- V_O defect in the interface region of a-Al2O3 on a-InGaZn4O7, 0.1 Å deep in the a-Al2O3 layer measured from interface 1, bonded to 2 Al and 2 Zn: TASK (remark: one site in one model; a metastable level in HSE06; not converged with the cell's size; the same calculation in HSE06 missed its lab check) transition level above valence band of amorphous InGaZn4O7 (+1/0) 1.46 eV
- V_O defect in the interface region of a-HfO2 on a-InGaZn4O7, z = 5.5 Å into a-HfO2 (z = 0 at interface 2), bonding neighbors: 4 Hf: hybrid DFT (HSE06) (remark: one site in one model; one charge is only metastable; a nearby site is lower; a lower state of another sort isn't counted; not converged with the cell's size; a lower structure may be missing; this method missed its lab check) transition level above valence band of amorphous InGaZn4O7 (+2/0) 3.94 eV, transition level below conduction band of amorphous InGaZn4O7 (+2/0) -1.47 eV, transition level above valence band of amorphous HfO2 (+2/0) 3.80 eV, transition level below conduction band of amorphous HfO2 (+2/0) 1.75 eV